Calculated properties

At the RPBE on r2SCAN+rVV10 geometries level, one V atom on free-standing monolayer 1H-MoS2 with O in place of both S atoms of one column (remark: not checked against measurements; a trap on the path costs more to leave; assumes that the spin changes freely) shows an energy barrier for passing through the monolayer from the landing site of 2.73 eV.